* AsB3NP [#8], neutral B vacancy defect (Vac_B) (next to 2 N), 24-atom supercell, referenced to the pure elements: WC (remark: doubtful: it includes the strain energy of another functional's geometry) formation energy 2.06 eV
* S6Se2VW3 [#44], neutral antisite Se on the W sublattice (Se_W) (next to 6 S), 24-atom supercell, referenced to the pure elements: r2SCAN meta-GGA (remark: doubtful: it includes the strain energy of another functional's geometry) formation energy 5.27 eV
* AsAu2BiCs4 [#38], neutral interstitial Li (Li_i), 32-atom supercell, referenced to the pure elements: r2SCAN+D3(BJ) (remark: doubtful) formation energy 1.09 eV
* HfMo2N4Nb [#156], neutral Nb vacancy defect (Vac_Nb), 32-atom supercell, referenced to the pure elements: HSE06 hybrid DFT (remark: doubtful: it includes the strain energy of another functional's geometry) formation energy 1.87 eV
* GeSi3C [R-3m], neutral Ge-on-Si antisite (site 1 of 3), 40-atom cell, from the pure elements: r2SCAN+SOC formation energy 0.16 eV
* HfPTe [#12], neutral P self-interstitial (P_i), 30-atom supercell, referenced to the pure elements: GGA-PBEsol formation energy 2.36 eV
* BrGa2ITe2 [#8], neutral interstitial He (He_i), 36-atom supercell, referenced to the pure elements: rVV10 formation energy 0.21 eV
* As2Ga6PSb3 [#8], neutral Sb vacancy defect (Vac_Sb) (site 2 of 3), 36-atom supercell, referenced to the pure elements: r2SCAN meta-GGA (remark: doubtful) formation energy 2.82 eV
* CN2NbTi2 [#107], neutral N vacancy defect (Vac_N) (next to 4 Nb and 2 Ti), 54-atom supercell, referenced to the pure elements: optPBE-vdW (remark: doubtful: it includes the strain energy of another functional's geometry) formation energy 2.35 eV
* Ag6NbS8Ta [#115], neutral S vacancy defect (Vac_S) (next to 3 Ag and 1 Nb), 32-atom supercell, referenced to the pure elements: GGA-PBEsol formation energy 2.72 eV
* V4C3 [Cmmm], neutral H interstitial, 28-atom cell, C-rich: HSE06 hybrid DFT (remark: doubtful: it includes the strain energy of another functional's geometry) formation energy -0.47 eV
* Hf3Pd4Bi2Sb2 [Fmm2], neutral Hf interstitial, 33-atom cell, from the pure elements: GGA-PBEsol formation energy 0.58 eV
* Si2Se, neutral Se-on-Si antisite (next to 2 Se and 2 Si) in a sheet, 24-atom cell, Se-rich: PET-OMat-S (machine-learned potential) formation energy 1.54 eV
* Pt2Se3Te, neutral Pt vacancy defect (Vac_Pt) (next to 4 Se and 2 Te) in a sheet, 24-atom supercell, referenced to the pure elements: r2SCAN+D3(BJ) formation energy 2.77 eV
* Fe2Pd6Au [Fmmm], neutral H interstitial, 27-atom cell, from the pure elements: r2SCAN+rVV10 (remark: doubtful: it includes the strain energy of another functional's geometry) formation energy 0.06 eV
* Mo3S6Se2V [#6], neutral Se vacancy defect (Va_Se) (next to 1 Mo and 2 V), 24-atom supercell, referenced to the pure elements: rev-vdW-DF2 (remark: doubtful: it includes the strain energy of another functional's geometry) formation energy 2.18 eV
* BaGa4Mg6 [#187], neutral Ga vacancy defect (Vac_Ga) (9-fold site), 33-atom supercell, referenced to the pure elements: MS1 (remark: doubtful: it includes the strain energy of another functional's geometry) formation energy 1.41 eV
* Sc6Sn2O [P-3m1], neutral Sn-on-Sc antisite, 27-atom cell, from the pure elements: AM05 (remark: doubtful: it includes the strain energy of another functional's geometry) formation energy 0.57 eV
* AuAgTe4 [P2/c], neutral Ag vacancy, 24-atom cell, from the pure elements: PET-MAD-S 1.6 (machine-learned potential) formation energy 0.63 eV
* AsB6P2Sb3 [#156], neutral antisite P on the As sublattice (P_As), 48-atom supercell, referenced to the pure elements: HSE06 hybrid DFT (remark: doubtful: it includes the strain energy of another functional's geometry) formation energy -0.38 eV
* In2STe2 [Fdd2], neutral Te vacancy, 30-atom cell, from the pure elements: r2SCAN meta-GGA formation energy 1.34 eV
* Ca3Li4N6Si2 [#12], neutral antisite Si on the Li sublattice (Si_Li), 30-atom supercell, referenced to the pure elements: GGA-PBEsol formation energy 3.43 eV
* AuBiCuIn [#156], neutral In vacancy defect (Vac_In), 36-atom supercell, referenced to the pure elements: GGA-PBEsol formation energy 1.47 eV
* AlGaIn2O6 [#1], neutral In vacancy defect (Vac_In) (4-fold site), 30-atom supercell, referenced to the pure elements: r2SCAN meta-GGA (remark: doubtful: two programs disagree under PBEsol) formation energy 7.74 eV